{"formula": "amorphous SiO2 with 4.1 OH per nm²", "case": "reaction OH* + PhSH → SPh* + H2O (PhSH = benzenethiol), 1.45 nm² cell, gas at 10 Pa", "xc": "transition-state theory on ωB97M-V//r2SCAN+rVV10", "remark": "r2SCAN+rVV10 missed its lab check on sticking probabilities; one patch of a glass that a learned potential made; the slab has a lower form", "Arrhenius activation energy of the reaction from the adsorbed state (250 °C) [eV]": 1.94, "log10 of the rate constant of the reaction from the adsorbed state in s⁻¹ (250 °C)": -7.6, "log10 of the reverse rate constant in s⁻¹ (250 °C)": 0.8, "log10 of the reaction probability per collision (250 °C)": -16.7}
{"formula": "pristine Ru(0001)", "case": "reaction Hf(NMe2)4 → C8H23HfN4* + H* (by C-H scission; Hf(NMe2)4 = tetrakis(dimethylamido)hafnium) at a full inhibitor layer of bis(dimethylamino)dimethylsilane (bound by SiMe2(NMe2)2 → SiC6H17N2* + ½ H2; 1.9 per nm²), less one molecule per cell,, lateral cell area 1.57 nm², under 10 Pa of gas", "xc": "transition-state theory on rev-vdW-DF2//r2SCAN+rVV10", "remark": "not checked against measurements; an unconfirmed saddle; with estimated vibrations", "Arrhenius activation energy of the reaction from the adsorbed state (250 °C) [eV]": 0.53, "log10 of the rate constant of the reaction from the adsorbed state in s⁻¹ (250 °C)": 3.5, "log10 of the reverse rate constant in s⁻¹ (250 °C)": 2.9, "log10 of the reaction probability per collision (250 °C)": -7.0}